First-principles data

Within r2SCAN+SOC, the neutral Cd vacancy (site 1 of 4) in Cd4ZnS4Te (Cm) (30-atom cell, from the pure elements) (remark: doubtful: it includes the strain energy of another functional's geometry) is found to have a defect formation enthalpy ΔH_f of 3.07 eV.

Within PET-OMat-S (machine-learned potential), the neutral Ga vacancy (site 3 of 4) in Ga4Se3S (Pmc21) (32-atom cell, from the pure elements) (remark: doubtful: it includes the strain energy of another functional's geometry) is found to have a defect formation enthalpy ΔH_f of 1.97 eV.

The neutral Ca vacancy (9-fold site) in Ca3Cu2Mn2Sb4 (P-3m1) (33-atom cell, from the pure elements) was studied in MACE-MPA-0 (machine-learned potential), where its defect formation enthalpy ΔH_f equals 2.72 eV.

A neutral Si-on-Ge antisite (site 6 of 8) in SnSiGe2 (P1) (32-atom cell, from the pure elements) was studied in r²SCAN, where its defect formation enthalpy ΔH_f equals 0.10 eV.

Within PBEsol, the neutral O vacancy (site 6 of 7) in Sr3LaTaAl3O12 (Amm2) (40-atom cell, from the pure elements) is found to have a defect formation enthalpy ΔH_f of 0.55 eV.

A neutral Au antisite on the Pt site (next to 1 Au and 11 Pt) in Pt8Au (I4/mmm) (27-atom cell, Pt-rich) was studied in AM05 (remark: doubtful: it includes the strain energy of another functional's geometry), where its defect formation enthalpy ΔH_f equals -0.26 eV.

The neutral Zn vacancy (site 1 of 2) in MgCdZn2O4 (I-4) (32-atom cell, from the pure elements) was studied in r²SCAN, where its defect formation enthalpy ΔH_f equals 6.11 eV.

A neutral Al antisite on the Pt site in Ca2PtAl3 (P63/mmc) (36-atom cell, from the pure elements) was studied in MS-PBEl (remark: doubtful: it includes the strain energy of another functional's geometry), where its defect formation enthalpy ΔH_f equals 2.35 eV.